First-principles data

Fe5Ga [P4/mmm] | MS1 | formation energy -0.06 eV atom⁻¹
In2Sn2O5 [P-3m1] | revTPSS (remark: doubtful: it includes the strain energy of another functional's geometry) | formation energy -1.18 eV atom⁻¹
L12 Au$_{3}$Cu | PBEsol | B$_{0}$ 174 GPa
CsErS2 [P63/mmc] | PET-OMat-S (machine-learned potential) (remark: not the ground state) | frequency of the lowest Γ-point optical mode (negative values denote imaginary frequencies) 32.95 1/cm
Mn$_{2}$CoGe [P4/mmm] | MACE-MPA-0 (machine-learned potential) | formation energy -0.13 eV atom⁻¹
ScTiPbN [P-3m1], lattice fixed to that of ScTiSnN | PET-MAD-S 1.6 (machine-learned potential) | B$_{0}$ 130 GPa
LaAlWO$_{6}$ [P312] | evGW@r²SCAN | calculated lowest direct band-gap energy E$_{dir}$ 5.618 eV
CuO [P42/mmc], +1.5% shear strain between [001] and [100] | LAK | average DOS within approximately ±0.2 eV of the Fermi level 0.538 states/eV per atom | average v$_{F}$ 3.033 10⁵ m/s